Calculated properties

crystal; case; theory; remark; E_form at the VBM (q = +2) [eV]; defect formation enthalpy with the Fermi energy at midgap [eV]
4H-SiC; Se(C) center, on the 2b site with 4 Si neighbours at a mean 1.88 Å, in the growth that favours it most, with chemical potentials relative to the elements of -0.77 eV for Se and -0.59 eV for C; r2SCAN with HSE06 band edges; "not converged with the cell's size; not checked against measurements"; 0.50; 3.64